Calculations on Cs₃KH₄O₄ (P1) with PBEsol (remark: doubtful) yield a hole eff. mass (directional harmonic avg.) of 2.220 m₀.
With r2SCAN, we obtain for Al₂PAs (Pmn2₁) (remark: doubtful) a hole eff. mass (directional harmonic avg.) of 0.458 m₀.
Calculations on BaSrAs₂ (P-6m2) with r2SCAN yield a hole eff. mass (directional harmonic avg.) of 0.731 m₀.
Calculations on AlVO₄ (aluminum vanadate) (P2/c) with r2SCAN (remark: doubtful) yield a hole eff. mass (directional harmonic avg.) of 1.044 m₀.
With mBEEF, we obtain for Ba₂SeH₂ (P-3m1) a hole eff. mass (directional harmonic avg.) of 0.758 m₀.
With PBEsol, we obtain for Ba4Se2STe (Pmmm) a hole eff. mass (directional harmonic avg.) of 0.469 m₀, a Voigt–Reuss–Hill shear modulus of 21.97 GPa, a VRH Young's modulus of 55.48 GPa, a highest zone-center phonon frequency of the computed cell of 182.4 cm⁻¹, an alloy formation enthalpy from the Pmmm parent compounds Ba₄Se₃Te and Ba₄S₃Te of -4.894 meV per atom and a ν_H of 0.263.
With PBEsol, we obtain for Pb₄Zr₃O₁₀ (I4/mmm) a hole eff. mass (directional harmonic avg.) of 0.579 m₀.
Calculations on KRbLaBiSe₄ (P2/m) with r2SCAN (remark: doubtful) yield a hole eff. mass (directional harmonic avg.) of 0.865 m₀.
Calculations on Pb₃CdSe₂Te₂ (R3m) with r2SCAN yield a hole eff. mass (directional harmonic avg.) of 0.524 m₀.
Calculations on Ag₂ZrTeO₆ (R3) with r2SCAN+D3(BJ)-ATM (remark: doubtful) yield a hole eff. mass (directional harmonic avg.) of 2.587 m₀.
Calculations on YInS₃ (R3c) with PBEsol (remark: doubtful) yield a hole eff. mass (directional harmonic avg.) of 1.228 m₀.
With LAK, we obtain for BaSrNBr (R3m) (remark: doubtful) a hole eff. mass (directional harmonic avg.) of 6.874 m₀.
Calculations on Tl2ICl (Amm2) with TASK (remark: doubtful) yield a hole eff. mass (directional harmonic avg.) of 0.421 m₀.
With r2SCAN+SOC, we obtain for Pb5ZnSe2Te4 (P3m1) a hole eff. mass (directional harmonic avg.) of 0.510 m₀.
With PBEsol, we obtain for YScSb₂O₈ (I-4m2) a hole eff. mass (directional harmonic avg.) of 1.696 m₀, a Voigt–Reuss–Hill shear modulus of 45.84 GPa, a VRH Young's modulus of 123.7 GPa, an elastic stiffness coefficient c11 of 218.0 GPa, an elastic stiffness coefficient c12 of 67.49 GPa and an elastic stiffness coefficient c13 of 98.45 GPa.
Calculations on Ba2La2AgAuSe2Te4 (Amm2) with r2SCAN yield a hole eff. mass (directional harmonic avg.) of 0.357 m₀.
Calculations on RbK2NaBr4 (P2/m) with r2SCAN yield a hole eff. mass (directional harmonic avg.) of 1.357 m₀.
With r2SCAN, we obtain for Ga₄Al₃As₇ (R3m) a hole eff. mass (directional harmonic avg.) of 0.197 m₀.
Calculations on BeHg₃S₄ (P-43m) with r2SCAN yield a hole eff. mass (directional harmonic avg.) of 0.885 m₀.
Calculations on SnGe₅N₈ (Pm) with r2SCAN (remark: doubtful) yield a hole eff. mass (directional harmonic avg.) of 5.261 m₀.
Calculations on Rb₄Al₃GaSi₂Ge₂ (Imm2) with PBEsol (remark: doubtful: the gap is so narrow that the bands may be inverted) yield a hole eff. mass (directional harmonic avg.) of 0.083 m₀.
Calculations on Na2SnCd2Te4 (C2/m) with LDA (remark: doubtful) yield a hole eff. mass (directional harmonic avg.) of 0.372 m₀.
With TASK, we obtain for NaPt₂S₃ (R-3m) a hole eff. mass (directional harmonic avg.) of 1.306 m₀.
With r2SCAN, we obtain for Y₃Sc₂Al₂N₇ (R-3m) a hole eff. mass (directional harmonic avg.) of 0.473 m₀.
Calculations on Lu₂NbPO₈ (P-42m) with r2SCAN+D3(BJ) (remark: doubtful) yield a hole eff. mass (directional harmonic avg.) of 2.471 m₀.
Calculations on MgCd₂STe₂ (C2) with LDA (remark: doubtful: the gap is so narrow that the bands may be inverted) yield a hole eff. mass (directional harmonic avg.) of 0.304 m₀.
With AM05, we obtain for SrPb₂S₃ (P-3m1) a hole eff. mass (directional harmonic avg.) of 0.269 m₀.
With PBEsol, we obtain for K₂SnMg₂Te₄ (C2/m) (remark: doubtful) a hole eff. mass (directional harmonic avg.) of 0.542 m₀.
Calculations on Ga₄AlP₂Sb₃ (Cm) with r2SCAN yield a hole eff. mass (directional harmonic avg.) of 0.146 m₀.
Calculations on Cd2MgSeTe2 (C2) with optPBE-vdW yield a hole eff. mass (directional harmonic avg.) of 0.436 m₀.
With r2SCAN+D4, we obtain for Na₂Al₂OSe₃ (C2) a hole eff. mass (directional harmonic avg.) of 1.148 m₀.
Calculations on BaSnSb₂O₈ (P-3m1) with PBEsol+D3(BJ) (remark: doubtful) yield a hole eff. mass (directional harmonic avg.) of 1.985 m₀.